## reaction Zr(MeCp)* → Zr* + (MeCp)* on Al-terminated D023-ZrAl3(110)
RPBE//rev-vdW-DF2 results
remark: this method puts whole depositions too far uphill
energy change of the surface reaction, each species adsorbed on its own: 2.00 eV

## reaction Rh(MeCp)* + O* → Rh* + cyclo[C(CH3)(O)CHCHCHCH]* on Rh(100)
rev-vdW-DF2 results
remark: this method puts whole depositions too far uphill; a ligand is bound by another atom than usual; an adsorbate's ring lies on the surface, and has nearly left its metal
energy change of the surface reaction, each species adsorbed on its own: 0.56 eV

## (101) surface of α-cristobalite SiO2 with a single-silanol density of 4.9 nm⁻², etch step (*NH)2(*O)SiF + HF(g) + NH3(g) → (*NH)2SiF2 + *OH + NH3(g) (HF breaking the Si-O back bond, with NH3 as the proton's relay; NH in place of two of the site's O neighbours), 1.63 nm² slab model
r2SCAN+rVV10 results
remark: not checked against measurements
reaction energy ΔEr (free reactants → free products): -0.01 eV
energy of reaction for the most favourable site examined, with reactants and products at infinite separation: -0.24 eV

## reaction IrO(EtCp)* → Ir(EtCp)* + O* on Ir(100)
r2SCAN+rVV10//rev-vdW-DF2 results
remark: this method puts whole depositions too far uphill; an adsorbate's ring lies on the surface, and has nearly left its metal
energy change of the surface reaction, each species adsorbed on its own: -0.52 eV

## reaction of adsorbed H2O with adsorbed F to give adsorbed HF and adsorbed OH on Ru(0001) pre-covered with 11.8 F atoms per nm², lateral cell area: 1.02 nm²
rev-vdW-DF2 results
remark: not checked against measurements; an adsorbed state may be short-lived
energy change of the surface reaction, each species adsorbed on its own: 0.42 eV

## CH3CHCH(ads) → CH3CCH(ads) + H(ads) on RuAl(110) with mixed Al/Ru termination
optB88-vdW//rev-vdW-DF2 results
remark: not checked against measurements
energy change of the surface reaction, each species adsorbed on its own: -0.68 eV

## reaction HMe-amd* → Me-amd* + H* on Al-terminated NiAl(100), HMe-amd: N,N'-dimethylacetamidine, Me-amd: N,N'-dimethylacetamidinate
optB88-vdW//rev-vdW-DF2 results
remark: not checked against measurements
energy change of the surface reaction, each species adsorbed on its own: -0.42 eV

## MoO2Br2(a) + Si(a) → MoO2Br(a) + SiBr(a) on Mo5Si3(110) (Si-terminated)
optB88-vdW//rev-vdW-DF2 results
remark: this method puts whole depositions too far uphill
energy change of the surface reaction, each species adsorbed on its own: -0.62 eV

## reaction Co(CH3C(O)CC(CH3)O)* → Co* + CH3C(O)CC(CH3)O* on Co/Si-terminated CoSi2(110)
optB88-vdW//rev-vdW-DF2 results
remark: this method puts whole depositions too far uphill; the surface itself rearranges
energy change of the surface reaction, each species adsorbed on its own: -0.57 eV

## the reaction Al(C2H5)(dmap)* → Al(dmap)* + C2H5* on Al/Cu-terminated η2-CuAl(001) (axes b < c < a), dmap: 1-dimethylamino-2-propoxide
optB88-vdW//rev-vdW-DF2 results
remark: this method puts whole depositions too far uphill
energy change of the surface reaction, each species adsorbed on its own: -0.12 eV